Calculated properties

* tetragonal SrZn2BeO4 (space group I-42m), temperature: 300, grain: 20, mass of: Sr, mass: 24.3: Boltzmann equation in r2SCAN, with Sr's mass set to 24.3 orientationally averaged lattice thermal conductivity κ_lat with boundary scattering in 20 nm grains and the mass of one element changed (r²SCAN-BTE, T = 300 K) 3.61 W/(m K)
* spinel tricobalt tetraselenide (space group Fd-3m): r2SCAN+rVV10 (remark: the magnetic order is undecided) highest magnetic moment on any atom 1.99 μB, saturation magnetization 0.00 T
* tetragonal SrAgTeF (space group P4/nmm): Boltzmann equation in r2SCAN+rVV10 off-diagonal fraction κ_OD/κ_L at room temperature (BTE, r2SCAN) 14.26 %, κ_ph anisotropy ratio (max/min, 300 K, r2SCAN-BTE) 1.44, r2SCAN BTE phonon thermal conductivity κ_ph in the direction of poorest heat conduction at room temperature 0.73 W/(m K), r2SCAN Boltzmann-equation mean phonon linewidth relative to frequency at room temperature 7.94 %, κ_l,avg (300 K, phonon BTE, r2SCAN) 0.95 W/(m K)
* clinopyroxene LiFeSi2O6 (space group C2/c): r2SCAN+U K_0 120 GPa